Computed values

| formula | space group | system | method | remark | result |
|---|---|---|---|---|---|
| HfTiRu2O8 | P2/m | +2.4% uniaxial strain along [100] | DFT (r2SCAN) | doubtful: the average over energy may be far from the value at the Fermi level itself, and can even change the other way | electronic density of states near the Fermi level (within about 0.4 eV) 0.629 states/eV per atom |
| monoclinic TiTaC₂ | P2/m, monoclinic | uniaxial [001] strain of +0.75% | TPSS | - | electronic density of states near the Fermi level (within about 0.4 eV) 0.290 states/eV per atom |
| TaNb3Co8 | P-4m2 | -3% biaxial strain in the (001) plane | DFT (r2SCAN) | - | electronic density of states near the Fermi level (within about 0.4 eV) 1.286 states/eV per atom |
| orthorhombic Mo₃SnS₄Se₄ | Pmm2, orthorhombic | - | DFT-LDA | - | electronic density of states near the Fermi level (within about 0.4 eV) 0.239 states/eV per atom |
| monoclinic ZrTi₆N₇ | C2/m, monoclinic | (001) biaxial strain, ε = +0.8% | DFT (PBEsol) | - | electronic density of states near the Fermi level (within about 0.4 eV) 0.404 states/eV per atom; E_strained − E_unstrained 2.168 meV atom⁻¹; average in-plane stress (tensile positive) 4.502 GPa |
| orthorhombic ordered PtGa₁.₇₅Al₀.₂₅ | Amm2, orthorhombic | - | DFT-LDA | - | electronic density of states near the Fermi level (within about 0.4 eV) 0.404 states/eV per atom |
| trigonal SnZrNb₂S₈ | P3m1, trigonal | (0001) biaxial strain, ε = +1.6% | DFT-LDA | - | electronic density of states near the Fermi level (within about 0.4 eV) 0.370 states/eV per atom |
| AlB2N3 | P3m1 | - | r2SCAN+D3(BJ) | - | electronic density of states near the Fermi level (within about 0.4 eV) 0.183 states/eV per atom |
| LuLa4Sc3Si4 | C2/m | -1% uniaxial strain along [001] | DFT (PBEsol) | - | electronic density of states near the Fermi level (within about 0.4 eV) 1.087 states/eV per atom; E_strained − E_unstrained 0.907 meV atom⁻¹; uniaxial stress σ (positive in tension) -1.156 GPa |
| trigonal GaInNSb | P3m1, trigonal | external pressure of 1.5 GPa | DFT (r2SCAN) | - | electronic density of states near the Fermi level (within about 0.4 eV) 0.250 states/eV per atom |
| BaSrHf2Pd4Bi4 | R3m | - | DFT (PBEsol) | doubtful | electronic density of states near the Fermi level (within about 0.4 eV) 0.254 states/eV per atom |
| tetragonal BaPbZrNbO₆ | P4₂/mmc, tetragonal | - | DFT (PBE) | - | electronic density of states near the Fermi level (within about 0.4 eV) 0.267 states/eV per atom |
| hexagonal Sn₃MoSe₈ | P6̄m2, hexagonal | - | RPBE | - | electronic density of states near the Fermi level (within about 0.4 eV) 0.462 states/eV per atom |
| orthorhombic AuAg₃Sn₄ | Pmma, orthorhombic | - | r2SCAN+rVV10 | - | electronic density of states near the Fermi level (within about 0.4 eV) 0.345 states/eV per atom |
| trigonal Mo₇CrN₈ | P3m1, trigonal | - | rSCAN | - | electronic density of states near the Fermi level (within about 0.4 eV) 0.396 states/eV per atom |
| cubic spinel CuRh₂O₄ | - | (001) biaxial strain, ε = -0.5% | DFT (PBEsol) | doubtful | electronic density of states near the Fermi level (within about 0.4 eV) 0.651 states/eV per atom; spin polarization near the Fermi level -25.37 % |
| hexagonal NbSSe | P6̄m2, hexagonal | (0001) biaxial strain, ε = +1.5% | PBE+D3(BJ) | doubtful | electronic density of states near the Fermi level (within about 0.4 eV) 0.699 states/eV per atom |
| tetragonal Ru₂CoPtSi₈ | P4mm, tetragonal | - | DFT (PBE) | - | electronic density of states near the Fermi level (within about 0.4 eV) 0.426 states/eV per atom |
| antiperovskite Cr₃PtN | - | in the ferromagnetic phase | DFT (PBE) | - | electronic density of states near the Fermi level (within about 0.4 eV) 1.272 states/eV per atom; spin polarization near the Fermi level 3.27 %; maximum site-projected spin moment 0.430 μB |
| hexagonal ordered Ta₀.₅Nb₀.₅Co₂ | P6̄m2, hexagonal | AFM, alternating (112̄0) planes | DFT (PBE) | - | electronic density of states near the Fermi level (within about 0.4 eV) 1.517 states/eV per atom; total energy with respect to the ferromagnetically initialised solution 2.20 meV per Co atom |
| cubic CuAlCr₄S₈ | F4̄3m, cubic | (111) biaxial strain, ε = +2% | DFT (PBEsol) | doubtful | electronic density of states near the Fermi level (within about 0.4 eV) 0.120 states/eV per atom; spin polarization near the Fermi level 31.01 % |
| NbS2 | - | sheet | DFT (PBE) | - | electronic density of states near the Fermi level (within about 0.4 eV) 0.493 states/eV per atom |
| trigonal ordered W₀.₇₅Mo₀.₂₅Fe₂ | P3m1, trigonal | (101̄0) biaxial strain, ε = -2% | DFT (PBE) | doubtful | electronic density of states near the Fermi level (within about 0.4 eV) 1.205 states/eV per atom; spin polarization near the Fermi level 4.77 %; maximum site-projected spin moment 1.110 μB; E_strained − E_unstrained 15.38 meV atom⁻¹; average in-plane stress (tensile positive) -10.07 GPa |
| orthorhombic Ta₂Si₂CGe₃ | Cmm2, orthorhombic | external pressure of 12 GPa | DFT (PBEsol) | - | electronic density of states near the Fermi level (within about 0.4 eV) 0.386 states/eV per atom |
| trigonal VPtS₂Se₂ | P3̄m1, trigonal | - | PBE+D3(BJ) | - | electronic density of states near the Fermi level (within about 0.4 eV) 0.470 states/eV per atom; spin polarization near the Fermi level 65.41 %; maximum site-projected spin moment 1.276 μB |
| orthorhombic NbWO₄ | Pmn2₁, orthorhombic | - | revPBE | - | electronic density of states near the Fermi level (within about 0.4 eV) 0.431 states/eV per atom |
| hexagonal La₂CoNi₇Zn₂ | P6̄m2, hexagonal | - | DFT (PBE) | - | electronic density of states near the Fermi level (within about 0.4 eV) 0.879 states/eV per atom; spin polarization near the Fermi level -30.44 %; maximum site-projected spin moment 1.136 μB |
| orthorhombic MnVO₄ | Cmcm, orthorhombic | uniaxial [100] strain of +3% | BLYP | - | electronic density of states near the Fermi level (within about 0.4 eV) 0.425 states/eV per atom; spin polarization near the Fermi level -61.18 %; maximum site-projected spin moment 2.035 μB |
| monoclinic ordered W₀.₂₅Mo₀.₇₅S₀.₂₅Te₁.₇₅ | Pm, monoclinic | - | DFT (r2SCAN) | - | electronic density of states near the Fermi level (within about 0.4 eV) 0.278 states/eV per atom |
| Hf3NbO8 | Amm2 | +0.75% biaxial strain in the (001) plane | WC | doubtful | electronic density of states near the Fermi level (within about 0.4 eV) 0.311 states/eV per atom |
| Chevrel phase LuMo₆S₈ | - | - | LAK | doubtful | electronic density of states near the Fermi level (within about 0.4 eV) 0.267 states/eV per atom |
| monoclinic CoNi₃Si₈ | C2/m, monoclinic | - | DFT (r2SCAN) | - | electronic density of states near the Fermi level (within about 0.4 eV) 0.184 states/eV per atom |